When MoNbSSe₃ (P3m1) (biaxial ε_∥ = +0.5%, (0001) plane) is calculated with rev-vdW-DF2, the DOS near E_F (about ±0.2 eV) is 0.468 states/eV per atom, the strain energy E_s is 0.577 meV/atom and the half-trace of the in-plane stress tensor (compression negative) is 1.034 GPa.
When vanadium pentoxide (V₂O₅) (Cmmm) is calculated with PBE, the DOS near E_F (about ±0.2 eV) is 0.191 states/eV per atom.